First-principles data

Hf-site Tc in monoclinic HfO2 (charge +2, spin 1/2, about C1 symmetry, nucleus: Tc with 7 O at 1.82 to 2.27 Å, part of the defect and with the most spin) was studied in PBEsol on HSE06 geometries, where its spin density integrated over the atom's Voronoi cell equals 0.706 electrons.

The Y_Al-Zn_Al complex in sapphire (alumina) (charge +2, spin 3/2, about C1 symmetry, nucleus: O with 4 Al at 1.88 to 2.04 Å, 2.45 Å from the atom with the most spin) was studied in DD-PBE0 on HSE06 geometries (remark: the ground state is unsure), where its isotropic hyperfine parameter a for ¹⁷O equals -7.81 MHz, its ¹⁷O dipolar hyperfine coupling T (A∥ = a_iso + 2T) equals -7.55 MHz, its CQ(¹⁷O) equals -1.14 MHz and its spin density integrated over the atom's Voronoi cell equals 0.127 electrons.

The Hf_Si-Hf_Si complex in quartz (silica) (P3_221) (charge -1, spin 1/2, about C1 symmetry, nucleus: Hf with 4 O at 1.95 to 1.98 Å, part of the defect and with the most spin) was studied in PBEsol on HSE06 geometries (remark: hardly checked against measurements for such a metal; the orbital term is left out, and may be large; the isotropic part lacks core polarization), where its A_iso(¹⁷⁷Hf) equals 373 MHz and its ¹⁷⁷Hf anisotropic hyperfine parameter b (A∥ = a + 2b) equals 12.5 MHz.

Within r²SCAN+rVV10, the reaction O-H* + O-Zn(OH)* → (O)2Zn* + H2O (condensation; following O-H* + ZnMe2 → O-ZnMe* + CH4 and then O-ZnMe* + H2O → O-Zn(OH)* + CH4; the grafted Zn is bonded to one O and one OH of the surface) on hydroxylated wurtzite ZnO(0001), OH_br density = 5.6 nm⁻² (br = bridging) (1.08 nm² cell) (remark: the polar slab has an unscreened field) is found to have a TS distance between the H and O atoms that become bonded of 1.02 angstrom, a TS distance between the Zn and O atoms that become bonded of 2.26 angstrom, a TS bond length of the O–H bond that is cleaved of 1.58 angstrom, a R(Zn-O) in the transition-state geometry, shorter of the two bonds broken of 2.04 angstrom, a transition-state interatomic distance of the Zn–O bond broken in the reaction, larger of two values of 4.78 angstrom and a lower bound on the imaginary frequency of the transition state of 48 cm-1.

Within r2SCAN meta-GGA, interstitial Fe in Zn4SeS3 (P-43m) (an ordered alloy) is found to have a QTAIM charge of the Fe atom with the defect in the +3 charge state of 1.16 e, a QTAIM charge of the Fe atom with the defect in the +2 charge state of 0.98 e, a QTAIM charge of the Fe atom with the defect in the +1 charge state of 0.66 e and a QTAIM charge of the Fe atom with the defect in the 0 charge state of 0.41 e.

Within HSE06 hybrid DFT, a regular Hf–O bond near the m-HfO2(001)/a-SiO2 interface (0.1 Å into the monoclinic HfO2 from interface 2, total charge 0, reaction: among the atoms of Hf-O + H2, a step that breaks Si-O and H-H and forms Si-H, Si-O and O-H) (remark: one path at one site in one model; not checked against measurements) is found to have an initial-state energy relative to the isolated neutral site and gas-phase H2 of 0.05 eV and a relative energy of the final state (zero: separated neutral site and H2 gas molecule) of 1.33 eV.

Within r2SCAN meta-GGA, PdSi (Pnma) (MnP-type structure, axes b < a < c, in tension along [001], other stresses relaxed) is found to have a ΔV/V0 at 1% tensile strain of 0.2 %, a ΔV/V0 at 2.5% tensile strain of 0.4 %, a ΔV/V0 at 5% tensile strain of 0.6 %, a ΔV/V0 at 7.5% tensile strain of 1.0 %, a ΔV/V0 at 10% tensile strain of 1.2 % and a ΔV/V0 at 12.5% tensile strain of 1.3 %.

The Cl_C-Ga_Si complex in 4H-silicon carbide (P6_3mc) (in its lowest form at each charge) was studied in r2SCAN meta-GGA (remark: not checked against measurements), where its relaxation volume in charge state 0 equals 15.6 Å³, its strain derivative of the formation energy in charge state 0 under tensile biaxial strain in the (001) plane equals -466 meV/%, its minimum ∂E_form/∂ε over orientations, uniaxial tension along [100] with lateral relaxation, charge state 0 equals -201 meV/% and its highest slope of formation energy vs. tensile strain among defect orientations, uniaxial stress along [100], charge 0 equals -157 meV/%.

Within r²SCAN with half a core hole, an O atom (neighbours Ga at 1.86 Å (which has 4 O), Ga at 2.02 Å (5 O), In at 2.24 Å (6 O), In at 2.37 Å (5 O); 3.37 Å from the defect) at an O vacancy (charge 0; the missing O was bonded to 2 Ga and 1 Zn; nearest metals Zn at 1.5 Å, Ga at 1.5 Å, Ga at 2.6 Å, In at 3.3 Å and In at 3.8 Å) in low-density non-crystalline InGaZnO4 (mass density 5.24 g/cm³) (remark: such values missed their lab check; a learned potential made the glass; includes a lasting rearrangement of the glass) is found to have a ΔE_onset (O K-edge XAS, relative to the same atom without the defect) of -0.37 eV and a shift of the intensity-weighted mean energy of the O K-edge absorption vs. the same atom with the defect absent of 0.32 eV.

Within r2SCAN meta-GGA, the F-43m AlP host with zinc incorporated at 1.56% of the aluminum lattice positions (3.8×10²⁰ cm⁻³) (periodic array of neutral dopants, at the undoped r2SCAN lattice, no spin-orbit coupling) (remark: not checked against measurements) is found to have an εv − εF for the undoped host with a jellium background at matched hole concentration of 0.080 eV.

fluorine incorporated in place of oxygen in an amorphous Ga-Zn-O network (Ga-to-Zn ratio of 1 to 5) (at an O site originally bonded to Ga at 1.87 Å, Zn at 2.02 Å, Zn at 2.03 Å, Zn at 2.12 Å, Fermi level at the conduction band minimum, against ½F2 and ½O2) was studied in DD-PBE0 (remark: a learned potential made the glass; not checked against measurements; one site in one model; includes a lasting rearrangement of the glass), where its formation energy of the defect in the +1 charge state equals -0.50 eV.

TS2 for cleavage of the Si–O bond of the SiO2 model cluster Si(OH)3-OSi(OH)3 by H3PO4 in water (6 further explicit waters, etchant at 1 mol/L, associative path; at this point: Si-O breaks and H transfer) was studied in B3LYP-D4/C-PCM, where its r(Si–O_leaving) equals 1.945 angstrom and its abs(ν_imag) equals 685 cm-1.